{"formula": "Li-Au-In compound Li2AuIn", "sg": "F-43m", "xc": "HSE06", "remark": "not checked against measurements", "ρ₀λ product (constant mean free path approximation) [×10⁻¹⁶ Ω m²]": 9.76}
{"formula": "Ni3InN", "sg": "Pm-3m", "case": "r2SCAN structure", "xc": "LAK", "ρ₀λ product (constant mean free path approximation) [×10⁻¹⁶ Ω m²]": 20.8}
{"formula": "Sc2BC2", "sg": "I4/mmm", "case": "r²SCAN geometry", "xc": "r2SCAN", "resistivity–mean free path product for transport along a, constant-λ approximation [×10⁻¹⁶ Ω m²]": 20.6, "ρ₀λ product along c (constant mean free path approximation) [×10⁻¹⁶ Ω m²]": 10.6, "ratio λ/⟨σ⟩ of mean free path to direction-averaged conductivity (constant λ) [×10⁻¹⁶ Ω m²]": 15.6}
{"formula": "La-Ga compound La3Ga", "sg": "Pm-3m", "case": "r²SCAN geometry", "xc": "HSE06", "remark": "the lattice has imaginary phonons at 295 K in one or more functionals", "ρ₀λ product (constant mean free path approximation) [×10⁻¹⁶ Ω m²]": 11.2}
{"formula": "TlCu4S3", "sg": "P4/mmm", "case": "r2SCAN structure", "xc": "r²SCAN+SOC", "resistivity–mean free path product for transport along a, constant-λ approximation [×10⁻¹⁶ Ω m²]": 21.4, "ρ₀λ product along c (constant mean free path approximation) [×10⁻¹⁶ Ω m²]": 83.2, "ratio λ/⟨σ⟩ of mean free path to direction-averaged conductivity (constant λ) [×10⁻¹⁶ Ω m²]": 28.5}
{"formula": "strontium", "sg": "Im-3m", "case": "r²SCAN geometry", "xc": "LAK", "ρ₀λ product (constant mean free path approximation) [×10⁻¹⁶ Ω m²]": 23.6}
{"formula": "MgAlSi", "sg": "Pnma", "xc": "PBEsol", "remark": "not checked against measurements", "resistivity–mean free path product for transport along a, constant-λ approximation [×10⁻¹⁶ Ω m²]": 31.4, "(ρ₀λ)_b, constant mean free path [×10⁻¹⁶ Ω m²]": 9.50, "ρ₀λ product along c (constant mean free path approximation) [×10⁻¹⁶ Ω m²]": 12.3, "direction-averaged ρ₀λ product (constant mean free path approximation) [×10⁻¹⁶ Ω m²]": 13.7}
{"formula": "D022 niobium trialuminide", "sg": "I4/mmm", "case": "D0_22 structure", "xc": "RPBE", "remark": "not checked against measurements", "resistivity–mean free path product for transport along a, constant-λ approximation [×10⁻¹⁶ Ω m²]": 83.9, "ρ₀λ product along c (constant mean free path approximation) [×10⁻¹⁶ Ω m²]": 57.5, "direction-averaged ρ₀λ product (constant mean free path approximation) [×10⁻¹⁶ Ω m²]": 72.8}